SnGeS2TeSe, sheet by PBE -> electron work function 5.21 eV